Computed values

beta-Sn3N4 (P63/m) | PBE (remark: doubtful: it includes the strain energy of another functional's geometry) | formation energy: 0.32 eV/atom
GeBi2Sb2Te7 (P3m1) | LDA (remark: doubtful: it includes the strain energy of another functional's geometry) | formation energy: -0.14 eV/atom
Al4Te3 (R-3m) | PBEsol | formation energy: -0.12 eV/atom
Cd8S5Se3 (P3m1) | PET-OMat-S (machine-learned potential) | formation energy: -0.63 eV/atom
Ti3CN2 (P-3m1) | MACE-MPA-0 (machine-learned potential) | formation energy: -1.51 eV/atom
RbNaSe (F-43m) | PBE | formation energy: -0.97 eV/atom
W2Ta2Se7Te (Pm) | LDA (remark: doubtful: it includes the strain energy of another functional's geometry) | formation energy: -0.64 eV/atom
MnPTe3 (C2/m) | SevenNet-0 (machine-learned potential) (remark: doubtful: it includes the strain energy of another functional's geometry) | formation energy: 0.00 eV/atom